Computed values

| formula | symmetry | system | theory | computed band gap [eV] | observed |
|---|---|---|---|---|---|
| AlAs2Ga | P3m1, trigonal | - | HSE | 1.60 | - |
| CdPb3S3Se | Pmmm | - | HSEsol | 0.34 | - |
| NbTiZn6Zr4 | I4/mmm, tetragonal | - | rVV10 | 0.00 | - |
| Al3Ga2InN6 | Cm, monoclinic | -3% biaxial strain parallel to (001) | HSE | 3.89 | - |
| WMo3Te8 | Imm2 | +3% biaxial strain in the (010) plane, other dimensions held | rVV10 | 0.45 | - |
| As2BaGeO8 | C2/m, monoclinic | +0.5% biaxial strain parallel to (001) | DD-r2SCANH | 6.99 | - |
| HfN2Zn | P3m1, trigonal | - | B1WC | 3.35 | - |
| MgRhSc2 | P4mm, tetragonal | external pressure of 6 GPa | GGA-PBEsol | 0.00 | - |
| Cu2SiS3 | Cmc21 | -3% biaxial strain in the (001) plane, other dimensions held | PBEsol+D3(BJ) | 1.24 | unstrained Cu2SiS3 (phase not stated): band gap = 2.56 eV |
| GeO8Zr3 | I-42m, tetragonal | - | HSE | 5.73 | - |
| TiWGeSi3 | C2 | - | AM05 | 0.00 | - |
| GeO4Ti | C2221, orthorhombic | at the lattice parameters of GeSiO4 | HSE | 5.83 | - |
| Al4AsGaP4 | R3m, rhombohedral | - | HSE | 2.05 | - |
| MgO | Fm-3m | +4.5% shear strain between [001] and [110] | HSE | 6.35 | unstrained MgO (rock-salt, Fm-3m): band gap = 8.0 eV (approximate value) |
| Mg2Hg2ZnS5 | R3m | - | HSE | 1.49 | - |
| InBNP | P3m1 | at 5 GPa | PBEsol0 | 1.50 | - |